Computed values

| formula | space group | system | functional | remark | E_vac − E_F [eV] |
|---|---|---|---|---|---|
| KZrTe2 | - | (11-20) film, about 8 Å thick (on the ordered crystal's own axes), with Na for the outermost K | r2SCAN | - | 3.9 |
| Pt8Ag | I4/mmm | (100) surface, 15.1 Å film | PBEsol | - | 5.6 |
| IrNi4Zn5 | P4/mmm | (110) surface, 8.3 Å film | r2SCAN | - | 4.8 |
| Hf2STe3 | C2/m | sheet, 1 layer | r2SCAN+SOC | doubtful | 4.7 |